Computed values

S1 Se1 Ta1 (space group No. 186) / r²SCAN+D4 / worst-axis ρλ product: 123.5 10⁻¹⁶ Ω m² / mean in-plane plasma energy ħω_p: 2.45 eV
Ge2 Ni3 Sr1 (space group No. 194) / a sum over the Fermi surface (r²SCAN on LDA's structure, without spin-orbit coupling) / worst-axis ρλ product: 107.1 10⁻¹⁶ Ω m² / current spin polarization (I_maj − I_min)/(I_maj + I_min): 0.0 %